First-principles data

Calculations on K on Ni's site in Ni2Si (Pnma) (the lowest of the inequivalent sites, rich limits set by the pure elements or spontaneous vacancies, ignoring other compounds) with DFT (r2SCAN) (remark: not checked against measurements) yield a solution energy of K under Ni-rich conditions, relative to bulk K of 6.48 eV and a solution energy of K under Si-rich conditions, relative to bulk K of 5.69 eV.
Calculations on Ti<sub>Mo</sub> in trimolybdenum silicide (Mo<sub>3</sub>Si) (Pm-3n, cubic) with PBEsol on r²SCAN geometries (remark: not checked against measurements) yield a defect formation energy of dissolved Ti, chemical potentials fixed by bulk Ti and bulk Mo of -0.91 eV.
Calculations on Ni on Mo's site in MoC (P-6m2) (rich limits set by the pure elements or spontaneous vacancies, ignoring other compounds) with RPBE on r²SCAN geometries (remark: not checked against measurements) yield a solution energy of Ni under Mo-rich conditions, relative to bulk Ni of 2.90 eV and a solution energy of Ni under C-rich conditions, relative to bulk Ni of 2.53 eV.
Calculations on Mg on Si's site in TiSi2 (Cmcm) (the lowest of the inequivalent sites, rich limits set by the pure elements or spontaneous vacancies, ignoring other compounds) with PBEsol on r²SCAN geometries (remark: not checked against measurements) yield a solution energy of Mg under Ti-rich conditions, relative to bulk Mg of -0.02 eV and a solution energy of Mg under Si-rich conditions, relative to bulk Mg of 0.99 eV.
With DFT (r2SCAN), we obtain for B at a vacancy trap on the Nb sublattice of niobium trialuminide (NbAl<sub>3</sub>) (I4/mmm, tetragonal) (B neighbouring 4 Al and 1 Nb, vacancy creation included, B dissolved from rhombohedral α-B, Nb removed to its elemental phase) (remark: not checked against measurements; a site further from the vacancy may bind it more) a solution energy E<sub>sol</sub> excluding zero-point energy of 4.70 eV.
Calculations on interstitially incorporated Hf in amorphous Zr<sub>41</sub>Si<sub>11</sub>N<sub>48</sub> (initially placed in the largest voids and relaxed, averaged over sites) with PBEsol on r²SCAN geometries (remark: not checked against measurements; a learned potential made the glass; an estimate, as the glass settled further at some sites) yield a solution energy referenced to bulk Hf of -1.15 eV.
Calculations on an interstitial Rh atom in hydrogenated amorphous carbon (a-C:H) containing 36 at.% H (charge state q = -1, electron chemical potential at midgap, average over the cells' most stable sites) with r²SCAN+rVV10 on r²SCAN geometries (remark: not checked against measurements; the glass is a bond-switching model; the glass settled further in some cells) yield a solution energy referenced to bulk Rh of 2.14 eV and a solution energy referenced to the isolated Rh atom of -3.64 eV.
With DFT (r2SCAN), we obtain for vacancy-trapped bromine in copper (Cu) (Fm-3m, cubic) (Br coordination: 12 Cu, incl. E<sub>f</sub>(vacancy), Br source: Br<sub>2</sub> gas) (remark: not checked against measurements) a solution energy E<sub>sol</sub> excluding zero-point energy of 2.20 eV and a ZPE-corrected solution energy of 2.21 eV.
With PBEsol on r²SCAN geometries, we obtain for interstitially incorporated Co in amorphous Ta<sub>2</sub>O<sub>5</sub> (q = 0, ensemble mean over amorphous models, lowest-energy site in each) (remark: not checked against measurements; a learned potential made the glass; charge or spin leaves the guest in some cells; an electronic state is unsure; this method may prefer other sites) a solution energy referenced to bulk Co of 2.15 eV and a solution energy referenced to the isolated Co atom of -3.67 eV.
With RPBE on rescaled r²SCAN geometries, we obtain for P<sub>i</sub> in nickel monosilicide (NiSi) (Pnma, orthorhombic) (energetically most favorable site, gaseous P2 as the P reservoir) (remark: not checked against measurements; the lowest interstitial has a host atom off its site, which may take a high barrier to reach; in the undisturbed crystal it would dissolve less, bind to vacancies much more strongly and perhaps move faster) a solution energy E<sub>sol</sub> excluding zero-point energy of 1.87 eV and an energy of solution corrected for zero-point vibrations using r2SCAN frequencies of 1.91 eV.
With RPBE on r²SCAN geometries, we obtain for Pt<sub>i</sub> in zirconium boride (ZrB<sub>2</sub>) (P6/mmm, hexagonal) (remark: not checked against measurements; may not be converged with the cell's size; it pushes an atom of B off its site) a solution energy of Pt relative to bulk Pt of 7.02 eV.
Calculations on an extra Sn atom in amorphous phosphosilicate with eight Si per P (charge state q = +2, electron chemical potential at midgap, average over the cells' most stable sites) with DFT (r2SCAN) (remark: not checked against measurements; the glass is a bond-switching model) yield a solution energy referenced to bulk Sn of 2.21 eV and a solution energy referenced to the isolated Sn atom of -0.92 eV.
With PBEsol on rescaled r²SCAN geometries, we obtain for O at a vacancy trap on the V sublattice of vanadium aluminium carbide (V<sub>2</sub>AlC) (P6<sub>3</sub>/mmc, hexagonal) (O with 3 Al and 1 V neighbors, incl. vacancy formation, μ_O from H<sub>2</sub>O with H<sub>2</sub> released, μ_V from pure V) (remark: not checked against measurements) a solution energy E<sub>sol</sub> excluding zero-point energy of 3.05 eV and an energy of solution corrected for zero-point vibrations using r2SCAN frequencies of 2.85 eV.
Calculations on interstitial Mg in TiTaN2 (I41/amd) (an ordered alloy) with PBEsol on r²SCAN geometries (remark: not checked against measurements; a lower, disordered structure isn't counted; it pushes an atom of Ti off its site) yield a solution energy of Mg relative to bulk Mg of 8.29 eV.
Calculations on one H2O molecule in amorphous Hf2Si2O5N2 (at one cell's lowest site, centred 2.45 Å from the nearest atom of the undisturbed glass, closest contact H to O 1.98 Å) with r²SCAN+rVV10 (remark: not checked against measurements; a learned potential made the glass; for the intact gas, which may also react with the glass) yield an E<sub>sol</sub> (vs. free gas, < 0 if bound) of -1.32 eV and a zero-point energy correction to the solution energy of 0.12 eV.
With PBEsol on r²SCAN geometries, we obtain for Cu on Nb's site in NbSi2 (P6222) (rich limits set by the pure elements or spontaneous vacancies, ignoring other compounds) (remark: not checked against measurements) a solution energy of Cu under Nb-rich conditions, relative to bulk Cu of 3.29 eV and a solution energy of Cu under Si-rich conditions, relative to bulk Cu of 1.31 eV.
Calculations on Rh on Al's site in PtAl2 (Fm-3m) with DFT (r2SCAN) (remark: not checked against measurements) yield a defect formation energy of dissolved Rh, chemical potentials fixed by bulk Rh and bulk Al of 1.32 eV.
With PBEsol on r²SCAN geometries, we obtain for an extra Ni atom in amorphous MgAl2O4 (charge +2, Fermi level at mid-gap, mean over cells' lowest sites) (remark: not checked against measurements; a learned potential made the glass) a solution energy referenced to bulk Ni of 2.59 eV and a solution energy referenced to the isolated Ni atom of -2.87 eV.
With PBEsol on r²SCAN geometries, we obtain for Hf<sub>Au</sub> in gold (Au) (Fm-3m, cubic) (remark: not checked against measurements) a solution energy of Hf relative to bulk Hf of -2.02 eV.
With DFT (r2SCAN), we obtain for Ca<sub>W</sub> in tungsten silicide (WSi<sub>2</sub>) (I4/mmm, tetragonal) (remark: not checked against measurements; may not be converged with the cell's size) a defect formation energy of dissolved Ca, chemical potentials fixed by bulk Ca and bulk W of 4.12 eV.
Calculations on Rh<sub>C</sub> in zirconium monocarbide (ZrC) (Fm-3m, cubic) with RPBE on r²SCAN geometries (remark: not checked against measurements) yield a defect formation energy of dissolved Rh, carbon chemical potential from diamond, Rh from its bulk of 4.20 eV.
Calculations on Ar at a vacancy trap on the Si sublattice of ruthenium monosilicide (RuSi) (Pm-3m, cubic) (Ar neighbors: 8 Ru + 6 Si, incl. vacancy formation energy, μ(Ar) from Ar(g), μ(Si) from elemental Si) with r²SCAN+rVV10 on rescaled r²SCAN geometries (remark: not checked against measurements) yield a solution energy E<sub>sol</sub> excluding zero-point energy of 7.36 eV and an energy of solution corrected for zero-point vibrations using r2SCAN frequencies of 7.41 eV.
With rev-vdW-DF2 on r²SCAN+rVV10 geometries, we obtain for one He atom in amorphous-phase Ta<sub>3</sub>N<sub>5</sub> (lowest-energy site in one cell, centered 2.53 Å from the nearest atom of the pristine glass, shortest contact He–N 2.57 Å) (remark: not checked against measurements; a learned potential made the glass) an E<sub>sol</sub> (vs. free gas, < 0 if bound) of 0.29 eV.
Calculations on La<sub>Al</sub> in nickel monoaluminide (NiAl) (Pm-3m, cubic) (Δμ<sub>i</sub> ≤ 0 and vacancy E<sub>f</sub> ≥ 0 as the only bounds on the rich limits, no limits from other compounds) with optB86b-vdW on r²SCAN geometries (remark: not checked against measurements) yield a solution energy of La under Ni-rich conditions, relative to bulk La of 2.29 eV and a solution energy of La under Al-rich conditions, relative to bulk La of 3.35 eV.
With RPBE on r²SCAN geometries, we obtain for a substitutional gold impurity at the nitrogen site in MoN (Pnma, No. 62) (remark: not checked against measurements; the perfect host can distort, which makes this less sure) an Au impurity formation energy, referenced to bulk Au and N<sub>2</sub> of 6.38 eV.
With DFT (r2SCAN), we obtain for Br trapped at a vacancy of Ti in TiSi (Pnma) (Br next to 4 Si and 4 Ti, host Si displaced off the lattice sites, including the vacancy's formation, Br taken from HBr with release of H2, removed Ti referred to the pure element) (remark: not checked against measurements) a solution energy E<sub>sol</sub> excluding zero-point energy of 5.82 eV and a ZPE-corrected solution energy of 5.83 eV.
With PBEsol on r²SCAN geometries, we obtain for Ti on Ta's site in Ta4N3 (I4/mmm) (vacancy-ordered rock-salt structure, the lowest of the inequivalent sites) (remark: not checked against measurements) a defect formation energy of dissolved Ti, chemical potentials fixed by bulk Ti and bulk Ta of -1.40 eV.
With RPBE on rescaled r²SCAN geometries, we obtain for Ar trapped at a vacancy of Os in OsAl (Pm-3m) (Ar next to 8 Al and 6 Os, including the vacancy's formation, Ar taken from Ar gas, removed Os referred to the pure element) (remark: not checked against measurements) a solution energy E<sub>sol</sub> excluding zero-point energy of 7.42 eV and an energy of solution corrected for zero-point vibrations using r2SCAN frequencies of 7.45 eV.
Calculations on interstitially incorporated Ru in amorphous CaMgSi<sub>2</sub>O<sub>6</sub> (q = 0, ensemble mean over amorphous models, lowest-energy site in each) with HSE06 on r²SCAN geometries (remark: not checked against measurements; a learned potential made the glass) yield a solution energy referenced to the isolated Ru atom of -1.67 eV.
With optB86b-vdW on r²SCAN geometries, we obtain for Ni<sub>Si</sub> in iridium monosilicide (IrSi) (Pnma, orthorhombic) (remark: not checked against measurements) a defect formation energy of dissolved Ni, chemical potentials fixed by bulk Ni and bulk Si of 2.66 eV.
Calculations on Si<sub>Ir</sub> in iridium dioxide (IrO<sub>2</sub>) (P4<sub>2</sub>/mnm, tetragonal) (Δμ<sub>i</sub> ≤ 0 and vacancy E<sub>f</sub> ≥ 0 as the only bounds on the rich limits, no limits from other compounds) with PBEsol on r²SCAN geometries (remark: not checked against measurements) yield a solution energy of Si under Ir-rich conditions, relative to bulk Si of -4.68 eV and a solution energy of Si under O-rich conditions, relative to bulk Si of -7.33 eV.
Calculations on an extra Ti atom in amorphous Al2O3 (charge 0, mean over cells' lowest sites) with PBEsol on r²SCAN geometries (remark: not checked against measurements; a learned potential made the glass; charge or spin leaves the guest in some cells) yield a solution energy referenced to bulk Ti of 2.12 eV and a solution energy referenced to the isolated Ti atom of -3.70 eV.